HSE run on alpha-Al2O3 (R-3c), Si on Al's site next to Zr on Al's site, charge +1, spin 1/2, about C1 symmetry, nucleus: Al with 6 O at 1.84 to 1.98 Å, 3.57 Å from the atom with the most spin (remark: this charge is never the stable one; the isotropic part lacks core polarization) finished: isotropic component of the aluminum-27 hyperfine interaction = 8.93 MHz, ²⁷Al dipolar hyperfine coupling b (A∥ = a_iso + 2b) = 0.75 MHz
GGA-PBEsol run on SiO2(101) (α-cristobalite, 4.9 single silanols/nm²), band of the antisymmetric O-C stretch of CH bonded to two O (mixed with the bend of CH bonded to two O; one mode per cell) at the reacting site after the step O-Ru(C5H5)* + HCOOH → O-Ru(O2CH)* + CpH (earlier: RuCp2 binds at O-H and loses Cp as CpH), 1.6 nm² cell (remark: such values missed their lab check in r2SCAN+rVV10; the product may have lower forms) finished: harmonic frequency = 1504 cm-1